Ca3GeSe2S2 [R-3m] by r2SCAN+rVV10 → shear modulus 41 GPa, modulus of elasticity 101 GPa
Sc<sub>5</sub>SeS<sub>4</sub> [R-3m, No. 166] by r²SCAN → shear modulus 56 GPa, modulus of elasticity 142 GPa
CaMgCd<sub>2</sub>Te<sub>4</sub> [I-4, No. 82] by r²SCAN → shear modulus 9 GPa, modulus of elasticity 25 GPa
La<sub>2</sub>CuNbO<sub>6</sub> [P2<sub>1</sub>/c, No. 14] by r²SCAN → shear modulus 41 GPa, modulus of elasticity 107 GPa
Ag<sub>3</sub>Zn<sub>4</sub>F<sub>12</sub> [Im-3, No. 204] by r²SCAN → shear modulus 30 GPa, modulus of elasticity 81 GPa
SrZn<sub>4</sub>S<sub>5</sub> [P2<sub>1</sub>3, No. 198] by r2SCAN+rVV10 → shear modulus 29 GPa, modulus of elasticity 76 GPa
Sn<sub>4</sub>SF<sub>6</sub> [R3, No. 146] by r2SCAN+rVV10 → shear modulus 5 GPa, modulus of elasticity 14 GPa
Ca<sub>2</sub>Y<sub>2</sub>HfCO<sub>2</sub>N<sub>2</sub> [R3m, No. 160] by r²SCAN → shear modulus 108 GPa, modulus of elasticity 262 GPa
Na<sub>2</sub>Tl<sub>5</sub>Ag<sub>3</sub>Mg<sub>2</sub>Hg<sub>2</sub>S<sub>14</sub> [C222, No. 21] by r²SCAN → shear modulus 13 GPa, modulus of elasticity 36 GPa
Sc2GeSe [P4/nmm] by r²SCAN → shear modulus 42 GPa, modulus of elasticity 107 GPa
PbSbF7 [P-1] by r²SCAN → shear modulus 9 GPa, modulus of elasticity 24 GPa
MgFeO<sub>2</sub> [P2<sub>1</sub>/c, No. 14] by r2SCAN+U → shear modulus 92 GPa, modulus of elasticity 233 GPa
Ca<sub>3</sub>CuAsSe<sub>2</sub> [P6<sub>3</sub>/mmc, No. 194] by r2SCAN+rVV10 → shear modulus 43 GPa, modulus of elasticity 104 GPa
Co<sub>2</sub>SeS<sub>3</sub> [P2<sub>1</sub>2<sub>1</sub>2<sub>1</sub>, No. 19] by r²SCAN → shear modulus 60 GPa, modulus of elasticity 151 GPa
Sc<sub>3</sub>V<sub>11</sub>C<sub>12</sub> [P-1, No. 2] by r²SCAN → shear modulus 163 GPa, modulus of elasticity 385 GPa
Mg<sub>3</sub>Co<sub>2</sub>Mn<sub>2</sub>O<sub>8</sub> [C2/m, No. 12] by r2SCAN+U → shear modulus 89 GPa, modulus of elasticity 225 GPa
Ra4BaO5 [R-3m] by r2SCAN+rVV10 → shear modulus 29 GPa, modulus of elasticity 77 GPa
LuHf<sub>2</sub>(CN<sub>2</sub>)N<sub>3</sub> [C2/m, No. 12] by r²SCAN → shear modulus 24 GPa, modulus of elasticity 66 GPa
PtTe2 [P-3m1] by r2SCAN+D4 → shear modulus 33 GPa, modulus of elasticity 83 GPa
Ag6GaGe [P-6m2] by r²SCAN → shear modulus 21 GPa, modulus of elasticity 59 GPa
Na3SbO [Cm] by r2SCAN+rVV10 → shear modulus 13 GPa, modulus of elasticity 33 GPa
OsGe2 [C2/m] by DFT-LDA → shear modulus 117 GPa, modulus of elasticity 292 GPa
Ba<sub>3</sub>PtZrSe<sub>2</sub>S<sub>4</sub> [P2<sub>1</sub>/c, No. 14] by r²SCAN → shear modulus 23 GPa, modulus of elasticity 57 GPa
AgBiOS [P4/nmm, No. 129] by r²SCAN → shear modulus 33 GPa, modulus of elasticity 88 GPa
Mg<sub>7</sub>Zn<sub>5</sub>O<sub>12</sub> [P4/mmm, No. 123] by r²SCAN → shear modulus 107 GPa, modulus of elasticity 268 GPa
orthorhombic SrGaThTaN3 [Cmcm, #63] by r²SCAN → shear modulus 67 GPa, modulus of elasticity 170 GPa
Hf3Zn3N [Fd-3m] by r²SCAN → shear modulus 95 GPa, modulus of elasticity 235 GPa
K2VSbSe2S3 [Ama2] by r2SCAN+rVV10 → shear modulus 7 GPa, modulus of elasticity 19 GPa
Ti8N7 [P4332] by r²SCAN → shear modulus 170 GPa, modulus of elasticity 416 GPa
KYMgCdSe<sub>2</sub>S<sub>2</sub> [R3m, No. 160] by r²SCAN → shear modulus 21 GPa, modulus of elasticity 55 GPa
stibioclaudetite (SbAsO3) [P21/c] by r2SCAN+D4 → shear modulus 18 GPa, modulus of elasticity 42 GPa
aluminum arsenate [P3<sub>1</sub>21, No. 152] by r2SCAN+rVV10 → shear modulus 27 GPa, modulus of elasticity 65 GPa